Formula; System; Functional; Proportion of the vibrational mode's kinetic energy carried by an N neighbour 1.66 Å away from the Be of the defect (greater share of 2 such neighbours); Fractional contribution to the mode's kinetic energy from the smaller contributor of 2 nitrogen atoms 1.66 Å from the defect's beryllium; KE(defect Be)/KE(mode); Fractional contribution to the mode kinetic energy from a Ga neighbour 2.26 Å away from the Be of the defect; Fractional contribution to the mode kinetic energy from a Ga neighbour 2.27 Å away from the Be of the defect
wurtzite gallium nitride; Mn_Ga–Be_i center, charge +1, Cs symmetry, local vibrational mode: the 6th highest of 7, in a phonon gap; DFT-r2SCAN; 0.36; 0.34; 0.11; 0.05; 0.05